Simulation summary

Formula & Symmetry & System & Functional & Computed bandgap energy [eV] \\
\hline
rhombohedral Ba$_3$O$_8$Sb$_2$ & No. 166 & (0001) plane strained biaxially by +2.4% & PBEsol+D3 & 2.68 \\
Ta2Nb3WC6 & P3m1 & - & HSEsol & 0.00 \\